Simulation summary

the aqueous cleavage of the Si-O bond of Si(OSiH3)(OH)2-OSiH3 (a cluster model of SiO2) by acid hydrolysis with H3O⁺ (4 further explicit waters, etchant at 1 mol/L, associative path) was studied in PBE0-D3(BJ)/SMD//B3LYP-D4 (remark: this method missed its lab check; in ωB97M-V/SMD it lies below a neighboring minimum, so is no barrier from that side; probably too high, as the hydronium must stay beside the bond), where its G(TS1) − G(separated reactants) for Si–O formation at 25 °C equals 72.5 kJ mol⁻¹, its free energy of the hydrogen-transfer transition state TS2 with respect to the isolated reactants at 25 °C equals 73.4 kJ mol⁻¹ and its ΔG of TS3 vs. separated reactants (Si-O bond breaking, 2 H transfers, 25 °C) equals 79.2 kJ mol⁻¹.
F⁻-induced Ge–Si bond scission in the SiGe model cluster Ge(OH)2F-SiH3 in water (associative pathway, 3 additional explicit waters, etchant concentration 1 mol/L) was studied in ωB97M-V/C-PCM//B3LYP-D4 (remark: this method missed its lab check), where its G(TS1) − G(separated reactants) for Ge–F formation at 25 °C equals 1.9 kJ mol⁻¹.
Within ωB97M-V/C-PCM//B3LYP-D4, the aqueous cleavage of the Si-C bond of SiF3-C6H5 (a cluster model of a low-k film, as made or after a plasma) by F⁻ (associative pathway, 3 additional explicit waters, etchant concentration 1 mol/L) (remark: this method missed its lab check; no saddle was found, so a constrained structure stands in for it) is found to have a G(TS1) − G(separated reactants) for Si–F formation at 25 °C of 39.6 kJ mol⁻¹.
the aqueous cleavage of the Ge-O bond of GeF3-OSi(OH)3 (a cluster model of a silicate of Ge) by OH⁻ (3 further explicit waters, etchant at 1 mol/L, associative path) was studied in LC-ωPBE-D3(BJ)/SMD//B3LYP-D4 (remark: this method missed its lab check; no saddle was found, so a constrained structure stands in for it), where its G(TS1) − G(separated reactants) for Ge–O formation at 25 °C equals -13.0 kJ mol⁻¹.
the aqueous-phase hydrolysis of the Si-O linkage by water in the SiF3-OSiH3 cluster representing SiO2 (associative reaction in pure water with 6 more waters included explicitly) was studied in PBE0-D3(BJ)/SMD//B3LYP-D4 (remark: this method missed its lab check; no saddle was found, so a constrained structure stands in for it), where its G(TS1) − G(separated reactants) for Si–O formation at 25 °C equals 26.4 kJ mol⁻¹ and its ΔG of TS3 vs. separated reactants (Si-O bond breaking, 2 H transfers, 25 °C) equals 23.6 kJ mol⁻¹.
the aqueous cleavage of the Si-O bond of Si(CH3)2(OH)-OSiH3 (a cluster model of a low-k organosilicate) by H2PO4⁻ (3 further explicit waters, etchant at 1 mol/L, associative path) was studied in r2SCAN-D4/SMD//B3LYP-D4 (remark: this method missed its lab check; in ωB97M-V/SMD it lies below a neighboring minimum, so is no barrier from that side), where its Gibbs free energy difference ΔG at 25 °C of transition state 1 (Si-O formation accompanied by H transfer) with respect to the sum of the isolated reactants equals 83.3 kJ mol⁻¹.
the oxidation reaction between H2O2(aq) and the silicon-carbon bond of Si(OH)F2-CH3 (cluster representation of a low-permittivity organosilicate) (stepwise oxidation mechanism, 3 additional explicit waters, etchant concentration 1 mol/L) was studied in PBE0-D3(BJ)/SMD//B3LYP-D4 (remark: this method missed its lab check; in ωB97M-V/SMD it lies below a neighboring minimum, so is no barrier from that side), where its Gibbs free energy difference ΔG at 25 °C of transition state 1 (Si-O formation accompanied by H transfer) with respect to the sum of the isolated reactants equals 49.5 kJ mol⁻¹.
Within LC-ωPBE-D3(BJ)/SMD//B3LYP-D4, Si-Cl acid hydrolysis of Si(SiH3)3-Cl with H3O⁺ (halogen-etched Si cluster model, aqueous) (associative pathway, 4 additional explicit waters, etchant concentration 1 mol/L) (remark: this method missed its lab check; in ωB97M-V/SMD it lies below a neighboring minimum, so is no barrier from that side; probably too high, as the hydronium must stay beside the bond) is found to have a G(TS1) − G(separated reactants) for Si–O formation at 25 °C of 43.2 kJ mol⁻¹.